Calculated properties

We ran WC on Ti2GaAl intermetallic (#25) (+3% uniaxial strain along [100]) and found that its density of electronic states g(E) within roughly 0.4 eV on either side of the Fermi level is 0.777 states/eV per atom. When Co3Pd intermetallic (#44) (spins ferromagnetic) is calculated with PBE, the density of electronic states g(E) within roughly 0.4 eV on either side of the Fermi level is 0.938 states/eV per atom, the spin polarization ratio near the Fermi energy is -69.75 % and the maximum spin magnetic moment on a single atom is 1.857 μ_B. When CSi7 (#6) is calculated with PBEsol, the density of electronic states g(E) within roughly 0.4 eV on either side of the Fermi level is 0.066 states/eV per atom. When RuZrMo4N6 (ruthenium zirconium molybdenum nitride) (#156) (+1% uniaxial strain along [1-100]) is calculated with PBE, the density of electronic states g(E) within roughly 0.4 eV on either side of the Fermi level is 0.552 states/eV per atom, the strain-induced change in total energy is 0.979 meV atom⁻¹ and the σ (uniaxial, tension positive) is 3.296 GPa. We ran PBE on FeNi2O4 (iron nickel oxide) (#227) (-2.25% biaxial strain in the (001) plane) (remark: doubtful) and found that its density of electronic states g(E) within roughly 0.4 eV on either side of the Fermi level is 0.741 states/eV per atom. We ran LAK on Sn2Si4C3Ge3 (#156) and found that its density of electronic states g(E) within roughly 0.4 eV on either side of the Fermi level is 0.159 states/eV per atom. We ran vdW-DF-cx on HfV4S5Se5 (#156) (at 2 GPa) and found that its density of electronic states g(E) within roughly 0.4 eV on either side of the Fermi level is 0.620 states/eV per atom, its spin polarization ratio near the Fermi energy is 12.81 % and its maximum spin magnetic moment on a single atom is 0.708 μ_B. When Ge3Si5C4 (#6) (-2.4% biaxial strain in the (100) plane) is calculated with LDA, the density of electronic states g(E) within roughly 0.4 eV on either side of the Fermi level is 0.179 states/eV per atom.